hybrid DFT (HSE06) predicts that Cu2 Ga2 S3 Se1 (C2) has an enthalpy of formation of -0.70 eV per atom.

r2SCAN+rVV10 gives MnAsS3 (C2/m) a calculated monolayer E$_g$,dir − E$_g$ of 0.13 eV, an isolated-layer ionization energy IE (work function if metallic) of 6.11 eV, a work function difference ΔΦ between the two faces of a free-standing layer of 0.00 eV, a calculated ΔE$_g$ (free-standing 1L − bulk) of 0.21 eV and an isolated-layer net areal moment density m/A of 0 μB per nm².

HSE06, as a correction to r2SCAN+rVV10 predicts that the (100) surface of Pb2TeO5 (C2/c) has a HSE06 ionization potential of 6.02 eV and a hybrid-functional (HSE06) electron affinity at the most stable facet of 2.58 eV.

r2SCAN0 gives Ba9 Ca17 Mg1 O27 (P3m1) a net spin moment of 0.00 Bohr magnetons per atom.

the study of doping limits (r2SCAN, against HSE06's band edges) predicts that Ca2 O8 Sn3 (C2/m) has an n-type doping limit below the conduction band minimum of -0.36 eV and a p-type pinning energy relative to the VBM of 1.40 eV.

DFT (r2SCAN) predicts that Zr2IrAl3 (R-3m) has a mean atomic volume of 17.0 Å³/atom.

DFT (r2SCAN) gives Ag14 In1 Li1 (I4/mmm) an enthalpy of formation of -0.04 eV per atom.

DFT (r2SCAN) predicts that the (201) surface of Mg2In5 (C2/c) (remark: on (201), N next to In and Mg, H to Mg) has a r2SCAN final-state (FS) energy of NH$_3$ split into neighbouring adsorbates of -0.18 eV.

DFT (r2SCAN) predicts that the (101) surface plane of Al3 Cd1 Sr1 (I4mm) has a surface formation energy of 0.96 J/m^2.

DFT-PBEsol predicts that the (100) surface of ZrAu3 (Pmmn) has a workfunction of 4.72 eV.

an optimally tuned hybrid (PBE-based) predicts that Ag2 Hf1 Rb2 Se4 (C222) has a tuned fraction of short-range exact exchange of 31.7 % and a ⟨r²⟩ − ⟨r⟩² of the Wannier function used for tuning of 2.61 Å².

PET-OMAD, anharmonic (SCPH), static frequency at 300 K, on a structure that the potential relaxed and DFT didn't gives ringwoodite (Mg$_2$SiO$_4$) (temperature: 300) a static frequency of the lowest Γ-point optical phonon at 300 K from SCPH with a machine-learned potential of 194 cm-1.